We ran HSE12s on Ti₂FeIr₂PdAl₂ (P4̄m2) (under biaxial strain of +1% in the (001) plane) (remark: doubtful) and found that its strain energy is 1.833 meV atom⁻¹ and its mean in-plane stress σ_∥ (positive = tensile) is 1.391 GPa.
We ran HSE12s on Cs₂RbInF₄ (P2/m) and found that its bulk modulus B_0 is 27 GPa.
We ran r2SCAN on TiAlC₂ (P4/mmm) and found that its volume is 10.0 Å³ per atom.
We ran LDA on NbTiCN (R3m) and found that its average DOS within approximately ±0.2 eV of the Fermi level is 0.330 states/eV per atom and its average electron speed at the Fermi level is 6.584 10⁵ m/s.
We ran GFN1-xTB (tight binding) on NbS₂ (R3̄m) (pressurized to 1 GPa) and found that its lowest zone-center optical phonon frequency (negative if imaginary) is 165.2 cm-1.
When TaPtRhZn (I-4m2) is calculated with r2SCAN+rVV10, the volume is 14.7 Å³ per atom.
We ran r2SCAN on Mg5Se2Te3 (I-4m2) and found that its calculated electronic band gap is 2.84 eV.
When CdMgZn3STe4 (Cm) is calculated with HSE06, the volume is 29.0 Å³ per atom.